DFT results

(110)-oriented Ti2MoAu surface (space group P4/mmm), 6.8 Å slab | r²SCAN+SOC | DOS within ~0.2 eV of E_F: 0.896 states/eV per atom
(010)-oriented Au2Al surface (space group Cmc2_1), 17.7 Å slab | HISS | DOS within ~0.2 eV of E_F: 0.247 states/eV per atom
Nb2WMo (space group P4/mmm) | r2SCAN | DOS within ~0.2 eV of E_F: 0.581 states/eV per atom | average Fermi velocity: 7.551 10⁵ m/s
YPt3P (space group I4mm) | MS1 | DOS within ~0.2 eV of E_F: 0.344 states/eV per atom
Ta3Mo, (100) slab, slab thickness ca. 9 Å, Miller indices {110} in the underlying cubic lattice, V substitution at the outermost Mo positions | r2SCAN | DOS within ~0.2 eV of E_F: 1.207 states/eV per atom
Zr3CoNi2Al3 (space group P-62m) | r²SCAN+rVV10 | DOS within ~0.2 eV of E_F: 0.633 states/eV per atom
Hf4RhPd (space group Cmmm) | HISS | DOS within ~0.2 eV of E_F: 0.467 states/eV per atom
PdNi4Cu4 (space group I4/mmm) | r2SCAN | DOS within ~0.2 eV of E_F: 0.757 states/eV per atom | spin polarisation of the electronic states near the Fermi level: -55.67 % | largest atomic spin magnetic moment: 0.566 μB